Task: estimate the PBEsol result for BaHfV2O8 in P-3m1 (-1% biaxial strain in the (10-10) plane).
Answer: theoretical direct band gap 3.127 eV

Q: What does HSEsol+SOC give for InGa3P3Sb in P3m1 (biaxial ε_∥ = +1.6%, (11-20) plane) (remark: doubtful: the gap is so narrow that the bands may be crossed or inverted)?
A: The theoretical direct band gap is 0.096 eV.

Q: What does HSE06 give for the scandium indium nitride ScIn2N3 in P-3m1 (biaxial ε_∥ = -2.25%, (0001) plane)?
A: The theoretical direct band gap is 2.321 eV.

Task: estimate the HSE06 result for Ba2ZnSeO6 in Fm-3m.
Answer: theoretical direct band gap 1.417 eV

Task: estimate the HSE06+D3 result for Y2CBr2 in R-3m (+2.4% shear strain between [11-20] and [0001]).
Answer: theoretical direct band gap 1.701 eV, strain-induced change in total energy 0.202 meV atom⁻¹ and σ_shear 0.108 GPa

Task: estimate the DD-r2SCANH result for Sn3S2Se4 in Cm.
Answer: theoretical direct band gap 1.698 eV

Task: estimate the RS-DDH result for KBrF6 in R-3.
Answer: theoretical direct band gap 7.074 eV

Q: What does HSE06 give for BaSr3S4 in P4/mmm?
A: The theoretical direct band gap is 3.289 eV.

Task: estimate the DD-PBE0+SOC result for the aluminum indium gallium nitride Al2In2GaN5 in R-3m.
Answer: theoretical direct band gap 2.848 eV

Q: What does M06 give for YNaSTe in R3m (at the lattice parameters of YInSTe)?
A: The theoretical direct band gap is 3.155 eV.

Q: What does HSE06 give for the indium gallium aluminum phosphide InGaAlP3 in P3m1 (biaxial ε_∥ = +1.5%, (0001) plane)?
A: The theoretical direct band gap is 1.854 eV.

Q: What does PBEsol give for the lutetium scandium tantalum oxide LuScTa2O8 in C2 (at the lattice parameters of YLuTa2O8)?
A: The theoretical direct band gap is 3.868 eV.

Task: estimate the WC result for HgAs2O6 in P-31m.
Answer: theoretical direct band gap 1.461 eV

Task: estimate the GW (G0W0 from HSE06) result for LiZrRhSn in F-43m (-2.25% biaxial strain in the (001) plane, other dimensions held).
Answer: theoretical direct band gap 2.252 eV

Q: What does HISS+SOC give for InB3N3As in R3m (remark: doubtful)?
A: The theoretical direct band gap is 0.563 eV.

Q: What does rSCAN give for CaMg2Bi2 in P-3m1 (-0.75% biaxial strain in the (0001) plane)?
A: The theoretical direct band gap is 1.177 eV.